Computed values

Formula	Case	Theory	Remark	Result
t-phase ZrO₂ (space group P42/nmc) with 6.25 cation% Al and 3.12 cation% W	unstressed, disorder represented by a single Zr₂₉Al₂WO₆₄ quasirandom cell	r2SCAN+rVV10	the tetragonal cell is distorted, and is tetragonal only on average	mean q_B(Al) 2.59 e; mean q_B(Zr) 2.69 e; mean q_B(W) 3.15 e; mean q_B(O) -1.35 e
compositionally disordered face-centered cubic Al₀.₉₁₇Ge₀.₀₈₃	-	DFT (r2SCAN)	-	mean Bader charge on aluminum atoms 0.11 e; mean Bader charge on germanium atoms -1.20 e
Sc-doped wurtzite AlN with Sc on 8.33% of cation sites	(0001) film, +1% epitaxial strain, one Al₄₄Sc₄N₄₈ SQS supercell	r2SCAN+rVV10	-	mean q_B(Al) 2.50 e; mean q_B(Sc) 1.89 e; mean q_B(N) -2.45 e
Y-doped layered hexagonal Al₀.₆₇Sc₀.₃₃N (8.33% of cation sites, layers held flat)	on a wurtzite-phase (0001) template at +1% epitaxial strain, single quasirandom Al₂₈Sc₁₆Y₄N₄₈ supercell	r2SCAN+rVV10	-	mean q_B(Al) 2.51 e; mean q_B(Sc) 1.86 e; mean q_B(Y) 1.93 e; mean q_B(N) -2.24 e
monoclinic (P21/c) HfO2 with Al on 6.25% of the cation sites and Nb on 6.25% of the cation sites	clamped to the polar phase's (001) plane at +2% biaxial strain, in its own lowest orientation, one quasi-random Hf28Al2Nb2O64 cell	r2SCAN+rVV10	-	mean q_B(Al) 2.60 e; mean q_B(Hf) 2.72 e; mean q_B(Nb) 2.89 e; mean q_B(O) -1.36 e
Be and Sn co-doped wurtzite AlN (8.33% and 8.33% of cation sites, respectively)	unstressed, disorder represented by a single Al₄₀Be₄Sn₄N₄₈ quasirandom cell	r2SCAN+rVV10	-	mean q_B(Al) 2.50 e; mean q_B(Be) 1.73 e; mean q_B(Sn) 2.04 e; mean q_B(N) -2.40 e
wurtzite AlN co-doped with Be on 8.33% of cation sites and O on 8.33% of anion sites	unstressed, disorder represented by a single Al₄₄Be₄N₄₄O₄ quasirandom cell	r2SCAN+rVV10	-	mean q_B(Al) 2.50 e; mean q_B(Be) 1.74 e; mean q_B(N) -2.50 e; mean q_B(O) -1.76 e
Li and Ta co-doped wurtzite AlN (4.17% and 4.17% of cation sites, respectively)	unstressed, disorder represented by a single Al₄₄Li₂Ta₂N₄₈ quasirandom cell	r2SCAN+rVV10	-	mean q_B(Al) 2.50 e; mean q_B(Li) 0.87 e; mean q_B(Ta) 2.53 e; mean q_B(N) -2.43 e
antipolar Pbca-Hf₀.₅Zr₀.₅O₂ with 12.5% of the host cations replaced by aluminum and 12.5% by tantalum	unstressed, disorder represented by a single Hf₁₂Zr₁₂Al₄Ta₄O₆₄ quasirandom cell	r2SCAN+rVV10	-	mean q_B(Al) 2.60 e; mean q_B(Hf) 2.73 e; mean q_B(Zr) 2.69 e; mean q_B(Ta) 3.03 e; mean q_B(O) -1.37 e
(Ca, O)-codoped zb-Al₀.₆₇Sc₀.₃₃N (Ca on 4.17% of cation sites, O on 4.17% of anion sites)	unstressed, disorder represented by a single Al₃₀Sc₁₆Ca₂N₄₆O₂ quasirandom cell	r2SCAN+rVV10	-	mean q_B(Al) 2.48 e; mean q_B(Sc) 1.87 e; mean q_B(Ca) 1.43 e; mean q_B(N) -2.26 e; mean q_B(O) -1.53 e
ZrO₂:Al,F (P21/c monoclinic) with 12.5% cation-site Al and 6.25% anion-site F	unstressed, disorder represented by a single Zr₂₈Al₄O₆₀F₄ quasirandom cell	r2SCAN+rVV10	-	mean q_B(Al) 2.60 e; mean q_B(Zr) 2.69 e; mean q_B(O) -1.37 e; mean q_B(F) -0.85 e
Ca-Ti codoped zincblende AlN with 16.7% and 16.7% of the cations replaced, respectively	unstressed, disorder represented by a single Al₃₂Ca₈Ti₈N₄₈ quasirandom cell	r2SCAN+rVV10	-	mean q_B(Al) 2.48 e; mean q_B(Ti) 2.01 e; mean q_B(Ca) 1.43 e; mean q_B(N) -2.23 e
La-doped wurtzite Al₀.₇₅Sc₀.₂₅N with La on 16.7% of cation sites	(0001) film, -1% epitaxial strain, one Al₂₈Sc₁₂La₈N₄₈ SQS supercell	r2SCAN+rVV10	-	mean q_B(Al) 2.48 e; mean q_B(La) 1.79 e; mean q_B(Sc) 1.88 e; mean q_B(N) -2.21 e
In-doped layered hexagonal AlN (33.3% of cation sites, layers held flat)	on a wurtzite-phase (0001) template at 0% epitaxial strain, single quasirandom Al₃₂In₁₆N₄₈ supercell	r2SCAN+rVV10	-	mean q_B(Al) 2.51 e; mean q_B(In) 1.61 e; mean q_B(N) -2.21 e
w-AlN with 6.25% Si and 2.08% compensating vacancies on the cation sublattice	(0001) film, -2% epitaxial strain, one Al₄₄Si₃N₄₈ SQS supercell	r2SCAN+rVV10	-	mean q_B(Al) 2.50 e; mean q_B(Si) 3.17 e; mean q_B(N) -2.49 e
wurtzite AlN with Zr on 12.5% of the cation sites and compensating vacancies on 4.17% of the cation sites	stress-free, one quasi-random Al40Zr6N48 cell	r2SCAN+rVV10	-	mean q_B(Al) 2.50 e; mean q_B(Zr) 2.32 e; mean q_B(N) -2.37 e
layered hexagonal AlN (constrained planar) with 25% of the cations replaced by Sc in complete columns along the c axis	fully relaxed Al₃₆Sc₁₂N₄₈ supercell	r2SCAN+rVV10	-	mean q_B(Al) 2.51 e; mean q_B(Sc) 1.89 e; mean q_B(N) -2.36 e
wurtzite AlN with Lu on 33.3% of the cation sites	(0001) film at 0% biaxial strain, one quasi-random Al32Lu16N48 cell	r2SCAN+rVV10	-	mean q_B(Al) 2.49 e; mean q_B(Lu) 1.92 e; mean q_B(N) -2.30 e
random wurtzite Al0.833B0.167N alloy	-	DFT (r2SCAN)	-	mean Bader charge on aluminum atoms 2.50 e; mean Bader charge on boron atoms 2.18 e; mean Bader charge on nitrogen atoms -2.45 e
zinc blende Al0.67Sc0.33N with Mg on 2.08% of the cation sites and O on 2.08% of the anion sites	stress-free, one quasi-random Al31Sc16MgN47O cell	r2SCAN+rVV10	-	mean q_B(Al) 2.48 e; mean q_B(Sc) 1.87 e; mean q_B(Mg) 1.69 e; mean q_B(N) -2.27 e; mean q_B(O) -1.60 e
layered hexagonal (held flat) AlN with Sc on 50% of the cation sites	clamped to the wurtzite phase's (0001) plane at +1% biaxial strain, one quasi-random Al24Sc24N48 cell	r2SCAN+rVV10	-	mean q_B(Al) 2.51 e; mean q_B(Sc) 1.87 e; mean q_B(N) -2.19 e
layered hexagonal (held flat) Al0.75Sc0.25N with Hf on 18.8% of the cation sites and compensating vacancies on 6.25% of the cation sites	stress-free, one quasi-random Al24Sc12Hf9N48 cell	r2SCAN+rVV10	-	mean q_B(Al) 2.51 e; mean q_B(Hf) 2.35 e; mean q_B(Sc) 1.89 e; mean q_B(N) -2.17 e
antipolar orthorhombic ZrO₂ (Pbca) with 6.25 cat.% Al, 3.12 cat.% Ce and charge-compensating oxygen vacancies (1.56% of O sites)	unstressed, disorder represented by a single Zr₂₉Al₂CeO₆₃ quasirandom cell	r2SCAN+rVV10	-	mean q_B(Al) 2.59 e; mean q_B(Zr) 2.68 e; mean q_B(Ce) 2.41 e; mean q_B(O) -1.36 e
layered hexagonal (held flat) AlN with Ca on 4.17% of the cation sites and Ta on 2.08% of the cation sites	stress-free, one quasi-random Al45Ca2TaN48 cell	r2SCAN+rVV10	-	mean q_B(Al) 2.52 e; mean q_B(Ca) 1.38 e; mean q_B(Ta) 2.58 e; mean q_B(N) -2.48 e
monoclinic P21/c ZrO₂ with 12.5% cation-site Al doping and 3.12% of O sites vacant for charge compensation	unstressed, disorder represented by a single Zr₂₈Al₄O₆₂ quasirandom cell	r2SCAN+rVV10	-	mean q_B(Al) 2.60 e; mean q_B(Zr) 2.67 e; mean q_B(O) -1.37 e
layered hexagonal (held flat) Al0.75Sc0.25N with Ga on 8.33% of the cation sites	clamped to the wurtzite phase's (0001) plane at +1% biaxial strain, one quasi-random Al32Sc12Ga4N48 cell	r2SCAN+rVV10	-	mean q_B(Al) 2.52 e; mean q_B(Ga) 1.71 e; mean q_B(Sc) 1.86 e; mean q_B(N) -2.29 e
monoclinic (P21/c) ZrO2 with Al on 6.25% of the cation sites and Ta on 6.25% of the cation sites	clamped to the polar phase's (001) plane at 0% biaxial strain, in its own lowest orientation, one quasi-random Zr28Al2Ta2O64 cell	r2SCAN+rVV10	-	mean q_B(Al) 2.60 e; mean q_B(Zr) 2.68 e; mean q_B(Ta) 3.04 e; mean q_B(O) -1.35 e
B-doped wurtzite Al₀.₆₇Sc₀.₃₃N with B on 8.33% of cation sites	(0001) film, 0% epitaxial strain, one Al₂₈Sc₁₆B₄N₄₈ SQS supercell	r2SCAN+rVV10	-	mean q_B(Al) 2.49 e; mean q_B(Sc) 1.89 e; mean q_B(B) 2.25 e; mean q_B(N) -2.27 e
Al-doped layered hexagonal Ga₀.₇₅Sc₀.₂₅N (50% of cation sites, layers held flat)	unstressed, disorder represented by a single Al₂₄Sc₁₂Ga₁₂N₄₈ quasirandom cell	r2SCAN+rVV10	-	mean q_B(Al) 2.51 e; mean q_B(Ga) 1.68 e; mean q_B(Sc) 1.89 e; mean q_B(N) -2.15 e
antipolar orthorhombic ZrO₂ (Pbca) with 6.25 cat.% Al, 6.25 cat.% Sc and charge-compensating oxygen vacancies (3.12% of O sites)	unstressed, disorder represented by a single Zr₂₈Al₂Sc₂O₆₂ quasirandom cell	r2SCAN+rVV10	-	mean q_B(Al) 2.60 e; mean q_B(Zr) 2.68 e; mean q_B(Sc) 2.12 e; mean q_B(O) -1.36 e
monoclinic HfO₂ of space group P21/c doped with Al (6.25% of cation sites) and Ce (3.12% of cation sites), compensated by vacancies on 1.56% of O sites	unstressed, disorder represented by a single Hf₂₉Al₂CeO₆₃ quasirandom cell	r2SCAN+rVV10	-	mean q_B(Al) 2.59 e; mean q_B(Hf) 2.72 e; mean q_B(Ce) 2.40 e; mean q_B(O) -1.37 e
zinc-blende-type AlN alloyed with Sc at a cation fraction of 45.8%	unstressed, disorder represented by a single Al₂₆Sc₂₂N₄₈ quasirandom cell	r2SCAN+rVV10	-	mean q_B(Al) 2.48 e; mean q_B(Sc) 1.86 e; mean q_B(N) -2.20 e